- ZnMg3S4 (11-20) (R-3m, no. 166), 3.6 Å film: PBEsol surface energy σ 0.4 J/m^2
- Al2RhRu (110) (P4/mmm, no. 123), 10.5 Å film: PBE (remark: doubtful: it includes the strain energy of another functional's geometry) surface energy σ 2.1 J/m^2
- niccolite (NiAs), (10-10)-oriented surface, 9.5 Å film: LDA (remark: doubtful: it includes the strain energy of another functional's geometry) surface energy σ 1.1 J/m^2
- TiZrGe2Si2 (100) (C2, no. 5), 4.4 Å film: PET-MAD-S 1.6 (machine-learned potential) surface energy σ 1.2 J/m^2